DFT-PBE predicts that TiGeO4 (space group Cmmm) has a mean atomic volume of 10.2 Å³/atom.